Simulation summary

We ran optPBE-vdW on the tetragonal Ta4ZrC5 (001) surface (I4/mmm, #139) (11.2 Å slab) (remark: doubtful: it includes the strain energy of another functional's geometry) and found that its specific surface energy is 1.82 J/m2. We ran PET-OMat-S (machine-learned potential) on the tetragonal Ag8P (100) surface (I4/mmm, #139) (8.6 Å slab) and found that its specific surface energy is 0.78 J/m2. We ran HSE06 on the hexagonal Al3IrCa3Si2 (10-10) surface (P-62m, #189) (5.9 Å slab) (remark: doubtful: it includes the strain energy of another functional's geometry) and found that its specific surface energy is 1.23 J/m2. We ran PET-MAD-S 1.6 (machine-learned potential) on the rhombohedral ordered Mg0.25Zn0.75Rh (11-20) surface (R-3m, #166) (10.6 Å slab) and found that its specific surface energy is 1.79 J/m2. When the zinc-blende BePo (110) surface (F-43m, #216) (12.3 Å slab) is calculated with r²SCAN, the specific surface energy is 0.35 J/m2. When the hexagonal RhMn5 (10-10) surface (P-62m, #189) (11.3 Å slab) is calculated with r²SCAN (remark: doubtful: it includes the strain energy of another functional's geometry), the specific surface energy is 3.29 J/m2. We ran MACE-MPA-0 (machine-learned potential) on the (101) surface of YZr4Ru5 (P4/mmm) (9.6 Å film) and found that its specific surface energy is 2.27 J/m2. We ran r2SCAN+rVV10 on the (100) surface of RuB2 (Pmmn) (7.1 Å film) (remark: doubtful: it includes the strain energy of another functional's geometry) and found that its specific surface energy is 3.05 J/m2. When the hexagonal Ir3V (10-10) surface (P63/mmc, #194) (9.4 Å slab) is calculated with vdW-DF-cx (remark: doubtful: it includes the strain energy of another functional's geometry), the specific surface energy is 3.42 J/m2. We ran r2SCAN+D4 on the trigonal ZnCd2Se3 (10-10) surface (P31m, #157) (18.8 Å slab) and found that its specific surface energy is 0.41 J/m2. We ran AM05 on the tetragonal GaPtZr4 (101) surface (P4/mcc, #124) (6.3 Å slab) (remark: doubtful: it includes the strain energy of another functional's geometry) and found that its specific surface energy is 1.96 J/m2. We ran BEEF-vdW on the monoclinic Sc6Ge2PTe3 (010) surface (C2/m, #12) (17.7 Å slab) (remark: doubtful: it includes the strain energy of another functional's geometry) and found that its specific surface energy is 1.14 J/m2. When the orthorhombic Ga3PtRu2 (100) surface (Cmmm, #65) (8.4 Å slab) is calculated with r²SCAN, the specific surface energy is 1.79 J/m2. We ran SevenNet-0 (machine-learned potential) on the tetragonal SnScY (100) surface (P4/nmm, #129) (10.9 Å slab) and found that its specific surface energy is 1.01 J/m2. When the (101) surface of Nb5Cr4Fe (P4/mmm) (12.0 Å film) is calculated with PBEsol, the specific surface energy is 3.10 J/m2. When the rhombohedral Ni4Co2Fe (11-20) surface (R3m, #160) (6.1 Å slab) is calculated with MACE-MPA-0 (machine-learned potential), the specific surface energy is 2.54 J/m2.